Task: estimate the AM05 result for a phosphorus-on-oxygen substitution (site 5 of 5) in rhombohedral In2 O5 Zn2 [R3m, rhombohedral] (1-in-20 replacement).
Answer: total spin moment m<sub>s</sub> of the cell 0.951 μ_B and maximum local spin moment 0.473 μ_B

Task: estimate the LDA+U result for a neutral H interstitial in SrFeO2Cl [C2/m] (30-atom cell) (remark: not the ground state).
Answer: total spin moment m<sub>s</sub> of the cell 29 μ_B and maximum local spin moment 4.210 μ_B

Task: estimate the r2SCAN result for a neutral Ge vacancy in TiRuFeGe [F-43m] (32-atom cell) (remark: doubtful).
Answer: total spin moment m<sub>s</sub> of the cell 3.906 μ_B and maximum local spin moment 1.891 μ_B

Q: What does PBEsol+SOC give for a cobalt-on-palladium substitution in tetragonal Ba4 P2 Pd1 [I-42d, tetragonal] (1-in-4 replacement) (remark: doubtful: the moment doesn't fit the electron count, so bands are partly filled on this k-mesh)?
A: The total spin moment m<sub>s</sub> of the cell is 1.341 μ_B, the maximum local spin moment is 1.562 μ_B and the largest single-atom μ<sub>orb</sub> (magnitude) is 0.272 μ_B.

Q: What does PBEsol give for a neutral potassium interstitial in trigonal Ag1 Cl6 K1 Ru1 [P312, trigonal] (calculated in a cell of 27 atoms)?
A: The total spin moment m<sub>s</sub> of the cell is 5 μ_B and the maximum local spin moment is 0.985 μ_B.

Q: What does PBEsol give for a calcium-on-sodium substitution in orthorhombic Ag1 F4 Na1 [Fmmm, orthorhombic] (1-in-4 replacement) (remark: doubtful: it relaxed to a cell whose proportions differ from the given one's by over 8%)?
A: The total spin moment m<sub>s</sub> of the cell is 1 μ_B and the maximum local spin moment is 0.127 μ_B.

Task: estimate the r2SCAN result for a molybdenum-on-germanium substitution (5-fold site) in tetragonal Ru<sub>2</sub>Ge<sub>3</sub> (4.17% Mo doping).
Answer: total spin moment m<sub>s</sub> of the cell 2 μ_B and maximum local spin moment 1.103 μ_B

Task: estimate the PBEsol result for a molybdenum-on-calcium substitution in orthorhombic Ca2 O4 Sn1 [Pbam, orthorhombic] (1-in-8 replacement) (remark: doubtful: the moment doesn't fit the electron count, so bands are partly filled on this k-mesh).
Answer: total spin moment m<sub>s</sub> of the cell 2.664 μ_B and maximum local spin moment 1.625 μ_B

Q: What does DSH give for a mercury-on-gallium substitution (site 1 of 3) in monoclinic GaTe (1-in-18 replacement)?
A: The total spin moment m<sub>s</sub> of the cell is 1 μ_B and the maximum local spin moment is 0.232 μ_B.

Q: What does HLE16 give for a titanium-on-indium substitution in orthorhombic As3 Ga2 In2 P1 [Amm2, orthorhombic] (1-in-8 replacement)?
A: The total spin moment m<sub>s</sub> of the cell is 1 μ_B and the maximum local spin moment is 1.255 μ_B.

Task: estimate the MS1 result for a neutral H interstitial in antifluorite Rb2O [Fm-3m] (24-atom cell) (remark: doubtful).
Answer: total spin moment m<sub>s</sub> of the cell 0.922 μ_B

Q: What does r2SCAN give for a neutral lanthanum vacancy in hexagonal Co1 La1 [P6<sub>3</sub>/mmc, hexagonal] (calculated in a cell of 32 atoms) (remark: doubtful)?
A: The total spin moment m<sub>s</sub> of the cell is 8.117 μ_B.

Task: estimate the r2SCAN+D3(BJ)-ATM result for a neutral hydrogen vacancy in rhombohedral Ba4 Br1 H1 N2 [R-3m, rhombohedral] (calculated in a cell of 32 atoms).
Answer: total spin moment m<sub>s</sub> of the cell 1 μ_B and maximum local spin moment 0.045 μ_B

Q: What does MS0 give for an oxygen-on-fluorine substitution (site 1 of 3) in monoclinic F5 V1 Zn1 [C2/c, monoclinic] (10% O doping)?
A: The total spin moment m<sub>s</sub> of the cell is 3 μ_B and the maximum local spin moment is 1.819 μ_B.

Q: What does r2SCAN+rVV10 give for a zinc-on-indium substitution in monoclinic In2 Mn1 S6 Zr2 [C2/m, monoclinic] (1-in-6 replacement) (remark: not the ground state)?
A: The total spin moment m<sub>s</sub> of the cell is 14 μ_B and the maximum local spin moment is 4.426 μ_B.

Q: What does PBEsol+SOC give for Sn substituting for V in FeVO4 [I-4m2] (1 in 4) (remark: doubtful)?
A: The total spin moment m<sub>s</sub> of the cell is 0.057 μ_B, the maximum local spin moment is 3.504 μ_B and the largest single-atom μ<sub>orb</sub> (magnitude) is 0.007 μ_B.